When ordered Zr$_{0.5}$Ti$_{0.5}$Te$_2$ (space group No. 10) is calculated with DFT-LDA, the atomic volume is 27.0 Å³ per atom.